DFT results

At the DFT-r2SCAN level, Y2Al3BN6 (Cm) (on the lattice of In2Al3BN6) (remark: doubtful) shows a hole eff. mass (directional harmonic avg.) of 1.480 m_0. At the vdW-DF-cx level, Ag2 Cu3 In1 Sn2 (Pm) ((100) biaxial strain, ε = +2%) shows a D(E) averaged from about 0.2 eV below to about 0.2 eV above E_F of 0.327 states/eV per atom. At the DFT-PBE level, InGaN2 (R-3m) shows a volume per atom of 11.4 Å^3/atom. At the DFT-PBE level, inverse spinel MgGa2O4 (Imma) (+0.75% uniaxial strain parallel to [001]) (remark: doubtful: the differences between the cells may be largely numerical noise or rounding) shows an electron band mass of 0.25 m_0. At the PBE+U level, Ag1 Ge1 Mn1 O4 (P6_222) shows an a of 6.345 Å and a unit-cell edge length c of 8.087 Å. At the DFT-PBEsol level, Au1 Pt1 (P-6m2) ((0001) biaxial strain, ε = +0.75%) shows a strain component in the direction normal to (0001) of -0.752 %. At the DFT-PBEsol level, Be1 Cu2 (Fd-3m) (remark: without LO-TO splitting) shows an ω_max(Γ) of 439 cm-1. According to DFT-PBE, Cu1 Mn1 N2 Rb1 (P-4m2) (same cell size and shape as RbCuTaN2) has a total magnetic moment per atom of 0.60 μ_B/atom. At the DFT-r2SCAN level, Si2 W1 Zr1 (Pmmm) (pressure: 3 GPa) shows a volume per atom of 15.7 Å^3/atom. At the PW91 level, Ba2 Cr1 Mn1 O6 (P-3m1) (remark: doubtful: it includes the strain energy of another functional's geometry) shows a formation energy from the elements of -2.36 eV per atom. At the DFT-PBE level, O9 Pb3 Ti2 Zr1 (P4mm) shows a hole eff. mass (directional harmonic avg.) of 0.607 m_0. At the DFT (LDA) level, Al2 Ba1 Hf1 O6 (R32) shows a hole eff. mass (directional harmonic avg.) of 1.017 m_0.